Simulation summary

compound; system; method; result
Hf0.5Zr0.5O2 (Pca2₁) doped with Ge at 6.25% of the cation sublattice; (001) film, +1% epitaxial strain, one Hf15Zr15Ge2O64 SQS supercell; r2SCAN+rVV10; "mean Bader charge of Ge 2.51 e; mean Bader charge of Hf 2.73 e; mean Bader charge of Zr 2.69 e; mean Bader charge of O -1.35 e"
ZrO2 in the antipolar Pbca structure with a cation-site Ge doping level of 6.25%; coherent with the (111) plane of the polar phase at -3% biaxial strain, in its own most stable orientation, one SQS supercell (Zr30Ge2O64); r2SCAN+rVV10; "mean Bader charge of Ge 2.52 e; mean Bader charge of Zr 2.68 e; mean Bader charge of O -1.34 e"